At the AM05 level, tetragonal Sr2ScTaO6 (I4/m) shows a ΔE_f of -3.35 eV/atom.